Calculated properties

When a neutral Cd vacancy (site 1 of 2) in Cd2Zn4SeTe5 (P3m1) (36-atom cell) is calculated with DFT (PBEsol) (remark: doubtful: the moment doesn't fit the electron count, so bands are partly filled on this k-mesh), the calculated gap between filled and empty levels is 0.000 eV. We ran HSE06 hybrid DFT on the point defect Sn(Al) in AlMnYS₄ (No. 74) (1 of 4 replaced) (remark: not the ground state; doubtful: the moment doesn't fit the electron count, so bands are partly filled on this k-mesh) and found that its calculated gap between filled and empty levels is 0.000 eV, its net spin moment of the cell is 19.5 μB and its largest spin moment on one atom is 4.496 μB. When Ti substituting for Ta in CuTa2O6 (Imm2) (1 in 8) is calculated with DFT (PBEsol), the calculated gap between filled and empty levels is 0.112 eV. When the point defect Al(Ga)⁰ (site 2 of 6) in AlGa₆N₃P₄ (No. 160) (periodic cell with 42 atoms) is calculated with HSE06 hybrid DFT, the calculated gap between filled and empty levels is 0.000 eV. We ran HSE06 hybrid DFT on the point defect F(O) (site 1 of 2) in RhRb₄O₅ (No. 79) (1 of 15 replaced) and found that its calculated gap between filled and empty levels is 0.496 eV, its net spin moment of the cell is 8 μB and its largest spin moment on one atom is 1.327 μB. We ran r2SCAN+rVV10 on Pt₂Sn₂TiSe₁₀ (No. 156) and found that its calculated gap between filled and empty levels is 0.000 eV. When SrCuO6I (P312) is calculated with r2SCAN+D3(BJ)-ATM, the calculated gap between filled and empty levels is 1.174 eV. When the point defect P(Se) (site 1 of 3) in ordered W₀.₅Mo₀.₅Se₁.₅Te₀.₅ (No. 164) (1 of 24 replaced) is calculated with HSE06+D3(BJ), the calculated gap between filled and empty levels is 0.000 eV. We ran HSE06 hybrid DFT on the point defect V(O)⁰ (1-fold site) in PuKCO₅ (No. 194) (periodic cell with 48 atoms) and found that its calculated gap between filled and empty levels is 1.691 eV, its net spin moment of the cell is 20 μB and its largest spin moment on one atom is 4.891 μB. When the point defect Cd(Sn)⁰ (site 2 of 2) in SnCdSe₂ (No. 2) (periodic cell with 24 atoms) is calculated with SCAN, the calculated gap between filled and empty levels is 0.000 eV. We ran PBEsol+D3(BJ) on barium hexafluoroplumbate (BaPbF₆) (No. 166) and found that its calculated gap between filled and empty levels is 3.373 eV. We ran DFT (PBEsol) on the point defect V(Pt)⁰ (site 1 of 3) in PtSe (No. 84) (periodic cell with 32 atoms) and found that its calculated gap between filled and empty levels is 0.000 eV. When Co substituting for C (site 1 of 2) in graphite (C) (P63/mmc) (3.57% Co) is calculated with rev-vdW-DF2, the calculated gap between filled and empty levels is 0.000 eV. When a neutral Cu interstitial in Li2MoOF5 (Cm) (27-atom cell) is calculated with revM11, the calculated gap between filled and empty levels is 6.719 eV, the net spin moment of the cell is 4 μB and the largest spin moment on one atom is 1.741 μB. When the point defect Sr(La)⁰ in RuLa₂SrO₆ (No. 148) (periodic cell with 30 atoms) is calculated with r2SCAN meta-GGA, the calculated gap between filled and empty levels is 0.341 eV. We ran HSE06+D3(BJ) on the point defect As(Se) (3-fold site) in Sb₂SeTe₂ (No. 2) (1 of 6 replaced) and found that its calculated gap between filled and empty levels is 0.000 eV. We ran HSE06 hybrid DFT on the point defect As(Mg)⁰ (site 1 of 3) in CdMg₃CsAs₃ (No. 25) (periodic cell with 32 atoms) and found that its calculated gap between filled and empty levels is 0.385 eV, its net spin moment of the cell is 1 μB and its largest spin moment on one atom is 0.287 μB. We ran HSE06 hybrid DFT on the point defect W(Al) in chalcopyrite copper aluminum sulfide (1 of 8 replaced) and found that its calculated gap between filled and empty levels is 1.116 eV, its net spin moment of the cell is 1 μB and its largest spin moment on one atom is 0.598 μB. We ran DD-PBE0 on the point defect V(F)⁰ in Rb₂SiH₅F (No. 107) (periodic cell with 36 atoms) and found that its calculated gap between filled and empty levels is 2.673 eV, its net spin moment of the cell is 1 μB and its largest spin moment on one atom is 0.106 μB. We ran DD-r2SCANH on the point defect Pd(S) in sulphur trioxide (SO₃) (No. 14) (1 of 8 replaced) and found that its calculated gap between filled and empty levels is 4.453 eV. When the point defect Cl(S) (site 7 of 7) in ordered SnPtS₃.₅Se₀.₅ (No. 6) (1 of 14 replaced) is calculated with DFT-LDA (remark: doubtful: the moment doesn't fit the electron count, so bands are partly filled on this k-mesh), the calculated gap between filled and empty levels is 0.000 eV and the calculated widest gap near the Fermi level is 0.228 eV. We ran DFT (PBEsol) on a neutral As vacancy in InAlAsSb (P-4m2) (32-atom cell) and found that its calculated gap between filled and empty levels is 0.000 eV. We ran r2SCAN-L on the point defect V(Fe)⁰ in Fe₂CaBa₃O₉ (No. 164) (periodic cell with 30 atoms) and found that its calculated gap between filled and empty levels is 0.000 eV. When the point defect V(As)⁰ in ordered AlP₀.₂As₀.₂Sb₀.₆ (No. 160) (periodic cell with 40 atoms) is calculated with DFT-LDA, the calculated gap between filled and empty levels is 0.000 eV.